rev-vdW-DF2 gives the (110) facet of orthorhombic Ta2CN (Cmc21) (t_film = 4.1 Å) a D(E) averaged from about 0.2 eV below to about 0.2 eV above EF of 0.701 states/eV per atom.